{"formula": "monoclinic HfO2", "sg": "P21/c", "case": "Si on Hf's site next to Zr on Hf's site, charge +1, spin 1/2, about C1 symmetry, nucleus: Hf with 7 O at 2.02 to 2.27 Å, 2.15 Å from the atom with the most spin", "xc": "DD-PBE0 on HSE06 geometries", "remark": "the isotropic part lacks core polarization", "isotropic ¹⁷⁷Hf hyperfine coupling a [MHz]": -7.83, "axial ¹⁷⁷Hf hyperfine coupling b (A∥ = a + 2b) [MHz]": 0.69}